First-principles data

Calculations on substitutional Ti on the C site (Ti_C) in 3C-silicon carbide (relaxed off-site Ti, interstitial–vacancy-like configuration, defect charge +2, excluding scattering by free electrons and holes) with PBEsol (partly with r²SCAN force constants) + T-matrix and Boltzmann transport (remark: the same calculation in r2SCAN missed its lab check on dopants that give free carriers; the defect's scattering is probably a little low; may not be converged in the phonon mesh; rough, as it's largely extrapolated to long waves; from a small supercell, whose images affect the defect strongly) yield a lattice thermal conductivity at 300 K (1e21 defects/cm³) of 66.1 W/(m K).